Calculated properties

At the MACE-MPA-0 (machine-learned potential) level, ScMn2Ge4 (I4/mmm) (remark: doubtful: the cell is unstable against strain in DFT) shows a bulk modulus K of 79 GPa.